crystal, symmetry, case, method, remark, result
"aqueous conversion of [In(C2H4N4)(OH)(H2O)4]²⁺ (octahedral, singlet, ligand bound by 1 ring N, protonated at ring N) to [In(C2H4N4)(OH)(H2O)5]²⁺ (pentagonal bipyramidal, singlet, ligand bound by 1 ring N, protonated at ring N)", -, "balanced by liquid water; ligand, in any protonation state: 3-amino-1,2,4-triazole", PBE0-D3(BJ)/SMD//B3LYP-D4 with no outer waters, not checked against measurements, standard Gibbs energy change at 25 °C 31.5 kJ/mol
hexagonal SrZn5 intermetallic, P6/mmm, r2SCAN-optimized geometry, DFT (PBEsol), -, mean Fermi velocity 8.82 ×10⁵ m/s
reaction NbOCl⁺(g) → NbCl⁺(g) + O(g), -, -, ωB97M-V//ωB97X-D3(BJ), not checked against measurements, dissociation energy at 0 K 6.68 eV
bare Cu(100), -, "HfCl4 adsorbed, 1.01 nm² cell", r²SCAN+rVV10, -, shortest distance from the molecule's Hf to the surface's Cu 2.42 Å; shortest distance from the molecule's Cl to the surface's Cu 2.42 Å; elongation of the molecule's most stretched Hf-Cl bond on adsorption 7 %; net Bader charge of the adsorbed molecule -0.44 e
2H-MoSe2 (P63/mmc) with As on 6.25% of the Se sites (2.0×10²¹ cm⁻³), -, "bulk layered crystal, periodic array of neutral dopants, at the undoped r2SCAN+rVV10 lattice, no spin-orbit coupling", LAK on r²SCAN+rVV10 geometries, the same calculation in HSE06 missed its lab check, optical effective mass (undoped host with as many holes in rigid bands) 1.05 m_e; unscreened plasma energy (undoped host with as many holes in rigid bands) 1.63 eV
tetragonal (P42/nmc) Hf0.5Zr0.5O2 with Sn on 6.25% of the cation sites, -, "stress-free, one quasi-random Hf15Zr15Sn2O64 cell", DFT-LDA, not checked against measurements, mean optical permittivity 5.39
gas-phase reaction W((CH3)3CN)2(N(CH3)2)2 → W((CH3)3CN)2(CH3NCH2) + HN(CH3)2, -, -, r²SCAN+rVV10//PBE0-D3(BJ), "not checked against measurements; a species has a lower, rearranged form", reaction enthalpy at 298 K 270.7 kJ/mol
cubic Al, Fm-3m, "Co-O pair (Co on Al's site and interstitial O), 108-site supercell, pair separation 4.41 Å, 1 common host neighbor, O coordinated by 4 Al", DFT (r2SCAN), -, shortest O-Al distance 1.87 Å
α-quartz SiO2, -, "chromium-for-silicon substitution, charge -1, spin 3/2, about C2 symmetry, nucleus: O with 2 Si at 1.61 to 1.63 Å, 4.4 Å from the atom with the most spin, mean of 2 alike", DD-PBE0 on HSE06 geometries, -, isotropic ¹⁷O hyperfine coupling a -0.45 MHz; axial ¹⁷O hyperfine coupling b (A∥ = a + 2b) -0.19 MHz; quadrupole coupling eQVzz/h of ¹⁷O -5.08 MHz; net spin on the atom (in its Voronoi cell) 0.001 electrons
organosilicate glass (SiCOH) with one methyl group to three Si (modelled as Si30C10O55H30), -, "reaction Si-CH3 + NH3 → Si-NH2 + CH4 of one molecule with one Si-CH3 bond, at one 1.84 Å bond picked for a low transition state, with the attacked Si bonded to 3 O and 1 C, and the leaving C to 3 H and 1 Si at angles of 107°, 113° and 114° to the bond", r²SCAN on r²SCAN+rVV10 geometries, not checked against measurements; the glass is a bond-switching model, energy of the molecule beside the bond before it reacts (relative to the free gas and the empty glass) 0.17 eV
cubic indium aluminum arsenide (In3AlAs4), P-43m, "phosphorus-for-indium substitution, alloy with ordered site occupancies", r²SCAN+rVV10, -, Bader charge of the P atom (defect charge +2) -0.09 e; Bader charge of the P atom (defect charge +1) 0.00 e; Bader charge of the P atom (defect charge 0) 0.07 e
SiI3CH3 bound to the Si-terminated (210) face of TiSi (unit cell with b < c < a), -, -, RPBE//rev-vdW-DF2, "the same calculation in rev-vdW-DF2 missed its lab check; an adsorbate has partly split; some starts fell apart, so it may be short-lived", "adsorption energy (negative if bound) -0.32 eV; formation energy (against CH4(g), SiH4(g), HI(g) and H2(g)) -1.90 eV"
Si-Si bond cleavage in SiF3-SiH3 (a cluster model of silicon) by OH⁻ in aqueous solution, -, "plus 3 explicit H2O, etchant conc. 1 M, proceeding associatively", ωB97M-V/SMD//B3LYP-D4, this method missed its lab check, electronic energy of the reactant complex relative to the separated reactants -22.0 kJ/mol; electronic energy of the first intermediate relative to the separated reactants (adduct) -46.8 kJ/mol; electronic energy of the second transition state relative to the separated reactants (2 H transfers) -46.4 kJ/mol; electronic energy of the second intermediate relative to the separated reactants (adduct) -146.0 kJ/mol; electronic energy of the third transition state relative to the separated reactants (Si-Si breaks) -66.4 kJ/mol; electronic energy of the third intermediate relative to the separated reactants (with the bond broken and a new group on the center) -76.9 kJ/mol
isolated system of one neutral chlorine atom and one neutral tellurium atom, -, "lowest electronic state found, unrestricted calculation", scalar-relativistic ωB97M-V, unlike r2SCAN's, net number of unpaired spins (0.3 Å apart) 1
"initially bare Si0.5Ge0.5(100), with buckled dimers (p(2×2)), after adsorbing 8.2 F per nm²", -, "removal of one surface atom as GeF4(g), lateral cell area of 1.23 nm²", RPBE//r²SCAN+rVV10, "not checked against measurements; a rebuilt layer, which a real surface needn't reach; an upper bound; one random arrangement of the alloy", "removal energy (at the easiest site found, with any ligands taken from the surface) 5.14 eV"
a free-standing (011) film of 8 cation layers cut from monoclinic (P21/c) Hf0.5Zr0.5O2, -, "Hf and Zr in alternate planes, with 3 × (O replaced by NH) on each face per 38 Å² cell", LDA on r²SCAN+rVV10 geometries, not checked against measurements, "surface energy (mean of both faces, relative to the crystal and free NH3 and H2O at 0 K) 2.87 J/m2; energy relative to the bulk monoclinic (P21/c) phase and free NH3 and H2O at 0 K 842.8 meV per cation; energy change from the bare film (per O replaced by NH, taking up NH3 and giving off H2O, negative if favorable) 0.873 eV"
wurtzite Al0.83Sc0.17N containing 4.17 at.% gadolinium relative to total cations, -, "zero stress, single Al38Sc8Gd2N48 SQS, monodomain state", DFT-LDA, not checked against measurements, elastic constant C11 324 GPa; elastic constant C12 149 GPa; elastic constant C13 131 GPa; elastic constant C33 261 GPa; elastic constant C44 96 GPa
H loss from CHC* to give C2* and H* on the Si-terminated (10-11) facet of hexagonal-phase MoSi2, -, -, optB88-vdW//rev-vdW-DF2, not checked against measurements, reaction energy (each species adsorbed separately) 0.99 eV
orthorhombic palladium antimonide (Pd2Sb), Cmc2_1, "r²SCAN meta-GGA geometry, axes labelled b, c, a from longest to shortest", LAK, -, ballistic conductance per area (across the (111) plane) 0.275 ×10¹⁵ S/m²
TaN(001)/a-HfO2/TaN(001) stack with an interstitial H, -, "in the electrode, 3.2 Å from interface 1, 8.0×10¹³ cm⁻²", DFT (r2SCAN), one site in one model, "length of the H atom's shortest bond, to Ta 1.84 Å; Bader charge of the H atom -0.56 e"
Au(111) with 5.2 Cl per nm² on its terrace, -, "etch step *AuCl2 + *Cl → AuCl3(g) (the Au is an adatom, and takes Cl from the terrace), 1.16 nm² cell", transition-state theory on r²SCAN+rVV10, not checked against measurements; the products lie above the transition state; the saddle may be that of another motion, log10 of the rate constant of crossing the barrier in s⁻¹ (25 °C) -2.9; log10 of the rate constant of crossing the barrier in s⁻¹ (250 °C) 3.7; log10 of the rate constant of crossing the barrier in s⁻¹ (600 °C) 7.2
4H-SiC, -, "fluorine in an interstitial position paired with oxygen in an interstitial position, 4H polytype, charge -1, Cs symmetry, local vibrational mode: the only one, an asymmetric C-O-Si stretch", DFT (r2SCAN), -, harmonic wavenumber 1172 cm-1; harmonic wavenumber (¹⁸O in place of ¹⁶O at the defect's O) 1136 cm-1; harmonic wavenumber (¹³C in place of ¹²C at a C 1.43 Å from the defect's O) 1157 cm-1
"aqueous GeH2(SiH3)-SiH3 + NH2O⁻ reaction (Ge–Si cleavage, SiGe cluster model)", -, "3 more waters included explicitly, 1 mol dm⁻³ etchant, proceeds directly with no adduct", LC-ωPBE-D3(BJ)/SMD//B3LYP-D4, this method missed its lab check; the change with temperature is unreliable; ωB97M-V's barriers for Ge and SiGe are far above those from measured etch rates, "log10 of the Eyring rate per bond in s⁻¹ (80 °C, 1 mol/L of etchant) -9.3"
gas-phase ion-pair formation e⁻ + InHEt → InH⁻ + C2H5⁺ + e⁻, -, -, PBE0-D3(BJ)//ωB97X-D3(BJ), not checked against measurements, thermochemical threshold energy at 0 K 8.71 eV